an As dangling bond (backed by one Al, one Ga and one In) near the interface of Al2O3 on As-terminated In0.5Ga0.5As(001) (1.1 Å into the In0.5Ga0.5As from interface 1, the upper As-terminated (001) face of In0.5Ga0.5As against Al2O3, total charge 0, reaction: among the atoms of As-H + HF, a step that breaks As-H, Al-O and F-H and forms As-As, O-Al, O-Al, Al-O, Al-O and H-H) was studied in r²SCAN+rVV10 (remark: one path at one site in one model; an end point may not be fully relaxed; may include a change elsewhere in the stack; not checked against measurements), where its initial-state energy relative to the isolated neutral passivated site and gas-phase HF equals 0.02 eV and its E$_{final}$ − [E(isolated neutral passivated site) + E(HF, gas)] equals -1.48 eV.
Within RPBE, a germanium dangling bond with two Si back-bonds and one Ge back-bond near the SiO$_{2}$/Si$_{0.5}$Ge$_{0.5}$(001) interface, Si$_{0.5}$Ge$_{0.5}$ relaxed (0.5 Å into the Si0.5Ge0.5 from interface 2, total charge 0, reaction: Ge-H + HF → Ge-F + H2) (remark: one path at one site in one model; not checked against measurements) is found to have an initial-state energy relative to the isolated neutral passivated site and gas-phase HF of 0.55 eV, a transition-state energy relative to the isolated neutral passivated site and gas-phase HF of 1.79 eV and a ΔE(∞), reactants and products each at infinite separation of -0.15 eV.
Within HISS, an unsaturated bond on a Si atom bonded to three C atoms, close to the interface of SiO$_{2}$ on 4H-SiC(11$\bar{2}$0) (0.8 Å into the 4H-SiC from interface 1, total charge 0, reaction: Si-H + HF → Si-F + H2) (remark: one path at one site in one model; an end point may not be fully relaxed; not checked against measurements) is found to have an initial-state energy relative to the isolated neutral passivated site and gas-phase HF of -0.15 eV, a transition-state energy relative to the isolated neutral passivated site and gas-phase HF of 2.09 eV, an E$_{final}$ − [E(isolated neutral passivated site) + E(HF, gas)] of 0.47 eV and a ΔE(∞), reactants and products each at infinite separation of -1.05 eV.